First-principles data

formula; space group; case; theory; result
2H-MoTe2; P63/mmc, no. 194; +2% equibiaxial strain in (0001); PBEsol on HSE06 bands + SOC; "electron mobility at 300 K (mean over directions) 129.1 cm²/(V s); electron mobility at 300 K (in the strained plane, on average) 193.4 cm²/(V s); electron mobility at 300 K (normal to the strained plane) 0.477 cm²/(V s); hole mobility at 300 K (mean over directions) 110.2 cm²/(V s); hole mobility at 300 K (in the strained plane, on average) 138.7 cm²/(V s); hole mobility at 300 K (normal to the strained plane) 53.23 cm²/(V s)"
tetragonal CaPd2PSb; I4mm, no. 107; -; HSE06 hybrid DFT; density of states within about 0.2 eV of the Fermi level 0.299 states/eV per atom
tetragonal In2GaAl2Sb5; I-4m2, no. 119; -; PET-MAD-S 1.6 (machine-learned potential); volume 31.5 Å³/atom
trigonal Pt5S3Se5Te2; P3m1, no. 156; under 4 GPa pressure; r2SCAN+D3(BJ); volume 19.3 Å³/atom